First-principles data

* MgAg2SiS4 (I-4), p-type transport: HSE06+SOC Seebeck coefficient α for a doping density of 1e+18/cm³ at 600 K 743 μV K⁻¹, Seebeck coefficient α for a doping density of 1e+19/cm³ at 600 K 544 μV K⁻¹, Seebeck coefficient α for a doping density of 1e+20/cm³ at 600 K 348 μV K⁻¹, Seebeck coefficient α for a doping density of 1e+21/cm³ at 600 K 166 μV K⁻¹
* Li3CuO3 (P42/mnm), electrons: r²SCAN+SOC Seebeck coefficient α for a doping density of 1e+18/cm³ at 600 K -723 μV K⁻¹, Seebeck coefficient α for a doping density of 1e+19/cm³ at 600 K -525 μV K⁻¹, Seebeck coefficient α for a doping density of 1e+20/cm³ at 600 K -329 μV K⁻¹, Seebeck coefficient α for a doping density of 1e+21/cm³ at 600 K -145 μV K⁻¹